We ran r2SCAN+rVV10 on CuTl2GeBr5 in Cmc21 and found that its energy above hull is 23 meV/atom, its cohesive energy is 2.95 eV/atom, its density is 6.03 g/cm³ and its formation energy with spin-orbit coupling is -0.650 eV/atom. We ran HSE06 hybrid DFT on Zn2Ca2As3 in C2/m and found that its theoretical band gap is 0.81 eV. When Sc2Ba3O7 in I4/mmm is calculated with HSE06 hybrid DFT, the theoretical gap of one spin is 5.85 eV. We ran r2SCAN+rVV10 on In2CdRbBr5 in I4/mcm and found that its formation energy is -1.11 eV per atom.